hexagonal Pd3Au (space group P6_3/mmc, #194) / DFT-r2SCAN / cell volume per atom 15.6 Å³/atom
tetragonal YMnGe (space group P4/nmm, #129) / DFT-r2SCAN / formation energy from the elements -0.72 eV per atom
β-RbCuC2 / DFT-r2SCAN / formation energy from the elements 0.24 eV per atom
hexagonal HfTi2Ta2C4As (space group P6_3/mmc, #194) / DFT-PBEsol / bulk modulus K 252 GPa
orthorhombic GeS (space group Pmc2_1, #26) / r²SCAN+rVV10 / net magnetic moment μ 0.00 μ_B/atom
rhombohedral CuTaO3 (10-14) surface (space group R-3c, #167) / DFT-r2SCAN / surface energy σ 0.94 J m⁻²
cubic Bi12RuO20 (space group I23, #197) / DFT-r2SCAN / formation energy from the elements -1.23 eV per atom
orthorhombic LiNb2S4 (space group Pnnm, #58) / r²SCAN+rVV10 / bulk modulus K 64 GPa
hexagonal Hf5Ga3 (space group P6_3/mcm, #193), interstitial helium atom (He_i) / DFT-r2SCAN (remark: in a cell of 16 atoms) / binding energy (BE) of one additional He atom -2.25 eV / ΔV on adding one He atom 4.8 Å³
monoclinic BiTeSe4 (11-1) surface (space group P2/m, #10) / optB86b-vdW / workfunction 5.08 eV
orthorhombic CsRbGd2O4 (space group Pmmn, #59) / DFT-r2SCAN / largest atomic magnetic moment 6.86 μB / spontaneous magnetization 0.00 T / min(E_non-FM) − E_FM -4 meV per magnetic atom
rhombohedral La4Ga6IF (space group R3m, #160) / r²SCAN+rVV10 / net magnetic moment μ 0.00 μ_B/atom
KAsF6 (space group R-3) / G0W0@r²SCAN (with r²SCAN's spin-orbit coupling added) / theoretical spin-orbit-corrected G0W0 minimum direct gap 11.08 eV / theoretical difference between the direct and fundamental band gaps (G0W0+SOC) 0.00 eV
orthorhombic TaCoGe (space group Pnma, #62) / DFT-r2SCAN / cell volume per atom 13.8 Å³/atom
rhombohedral Ta2Ni4Ir3Al6 (space group R3m, #160) / DFT-r2SCAN / volumetric mass density 10.57 g cm⁻³ / energy relative to the most stable decomposition products 85 meV per atom / atomisation energy per atom 5.84 eV per atom / DOS at the Fermi level 0.36 per eV per atom
Pt3Ag2Au4 (space group C2/m), (13-1) surface, slab: large / DFT-r2SCAN / r²SCAN ΔE_ads(O) 1.34 eV / OH adsorption energy using the regularized-restored SCAN (r²SCAN) functional 0.35 eV / ΔE(O*) − ΔE(OH*) computed with r2SCAN 0.99 eV